DFT results

- amorphous In-Zn-O with In:Zn = 1:3, O atom (bonded to 4 Zn; 2.87 Å from the defect) at interstitial H (charge +1; as a hydroxyl; nearest metals Zn at 2.3 Å, Zn at 2.4 Å, Zn at 2.5 Å, Zn at 2.6 Å and Zn at 2.7 Å): HSE06 on r²SCAN geometries (remark: such values missed their lab check; a learned potential made the glass) ¹⁷O NMR quadrupolar coupling parameter C_Q 1.49 MHz